Calculated properties

With r2SCAN, we obtain for VScLa2S6 (space group P21/c) a net moment of 0.20 μB/atom.
With r2SCAN, we obtain for Ca2La2Mg3 (space group Cmmm) a net moment of 0.00 μB/atom.
With r2SCAN, we obtain for Mo4GdNa5O16 (space group I41/a) a net moment of 0.27 μB/atom.
Calculations on anapaite (Ca2Fe(PO4)2·4H2O) with r2SCAN+U yield a net moment of 0.16 μB/atom.
With r2SCAN, we obtain for RuVSrAs2 (space group I-4m2) a net moment of 0.00 μB/atom.
With r2SCAN, we obtain for AgFe4Zr (space group F-43m) a net moment of 1.51 μB/atom.
Calculations on NbCe3O4S3 (space group Pbam) with r2SCAN yield a net moment of 0.27 μB/atom.
Calculations on MoCr2O6 (space group P42/mnm) with r2SCAN+U yield a net moment of 0.00 μB/atom.